First-principles data

r2SCAN gives In on Ge's site next to interstitial F in diamond-cubic Ge (Fd-3m) (at the measured lattice, charge 0, C1 but nearly Cs symmetry) (remark: the cell may be too small) a F-Ge bond distance at the defect in the 64-site cell with one k-point of 1.853 Å and a net μ_spin of 0 μB.